PET-OMat-S+D3(BJ) (machine-learned potential) run on YScIn2N4 [C2/m] finished: formation energy = -0.94 eV per atom
LDA run on AgZnSn [P6_3mc] finished: formation energy = 0.16 eV per atom
BEEF-vdW run on Mg2CuGaS4 [I-42m] finished: formation energy = -1.07 eV per atom
PBEsol run on LiRbNa2S2 [P4mm] finished: formation energy = -0.98 eV per atom
LAK run on HfCu4Zn [F-43m] (remark: doubtful: it includes the strain energy of another functional's geometry) finished: formation energy = -0.11 eV per atom
r²SCAN run on NbRh3Ge2 [P4/mmm] finished: formation energy = -0.39 eV per atom
rVV10 run on SnSi2P3 [P1] finished: formation energy = -0.06 eV per atom
r²SCAN run on Na7TaO6 [R3] finished: formation energy = -1.95 eV per atom
r²SCAN run on Ag2ZnTiS4 [I-4] finished: formation energy = -0.85 eV per atom
r²SCAN run on NaYAs2O7 [C2] finished: formation energy = -2.16 eV per atom
vdW-DF-cx run on TiCo2Al3 [P4/mmm] finished: formation energy = -0.54 eV per atom
HSE06 run on NbCu5 [F-43m] (remark: doubtful: it includes the strain energy of another functional's geometry) finished: formation energy = 0.18 eV per atom
HSE06 run on CoNiIn2 [P4/mmm] (remark: doubtful: the cell isn't fully relaxed) finished: formation energy = -0.11 eV per atom
r²SCAN run on Ti6Al3C2N [Cm] finished: formation energy = -0.97 eV per atom
LDA run on MgGa2SiAs4 [I-42m] (remark: doubtful: it includes the strain energy of another functional's geometry) finished: formation energy = -0.31 eV per atom
MACE-MPA-0 (machine-learned potential) run on MgPb3S2Se2 [R3m] finished: formation energy = -0.71 eV per atom
LDA run on Ga2ScAsS3 [Cm] finished: formation energy = -0.86 eV per atom
PBEsol run on Mg6TiO8 [Fm-3m] finished: formation energy = -2.83 eV per atom
PBEsol run on Y6Pt3Al2Ga [C2] finished: formation energy = -0.86 eV per atom
MACE-MPA-0 (machine-learned potential) run on Be2Si2P3Sb [C2] finished: formation energy = -0.22 eV per atom
PBEsol run on smithsonite (ZnCO3) finished: formation energy = -1.50 eV per atom; vs lab value: formation enthalpy -1.7 eV/atom (298 K)
SevenNet-0 (machine-learned potential) run on ZrPdNiGe [F-43m] finished: formation energy = -0.56 eV per atom
BEEF-vdW run on TaVNi6 [Cmmm] finished: formation energy = -0.27 eV per atom
r²SCAN run on Mo2C [R-3m] finished: formation energy = -0.10 eV per atom; vs lab value: Mo2C (phase not stated): formation enthalpy -11 kcal/mol (298 K, combustion calorimetry)
PBEsol run on SrMgGe [Pnma] finished: formation energy = -0.57 eV per atom
LDA run on MgPtIn [F-43m] finished: formation energy = -0.60 eV per atom
PET-OMAD-S (machine-learned potential) run on Zr3Sn [P6_3/mmc] finished: formation energy = -0.43 eV per atom
RPA@r²SCAN run on KCoSe2 [R3m] finished: formation energy = -0.69 eV per atom
MACE-MPA-0 (machine-learned potential) run on Pb2AlTaO6 [Fm-3m] finished: formation energy = -2.36 eV per atom
AM05 run on MoPd3 [I4/mmm] finished: formation energy = -0.09 eV per atom
SCAN run on β-Ta2H [C222] finished: formation energy = -0.16 eV per atom; vs lab value: Ta2H (phase not stated): formation enthalpy -32.6 kJ/mol (single crystal, 298 K)
SCAN+rVV10 run on CuHgTlTe3 [Cm] (remark: doubtful: it includes the strain energy of another functional's geometry) finished: formation energy = -0.11 eV per atom